Calculated properties

Crystal; Space group; Case; Method; Density of states N(E) averaged over approximately EF ± 0.2 eV [states/eV per atom]
MgScPt; No. 189; (10-10) surface, d_slab = 18.4 Å; N12; 0.801
Ca5Zn4Ga; No. 123; (101) surface, d_slab = 14.2 Å; DFT-r2SCAN; 0.633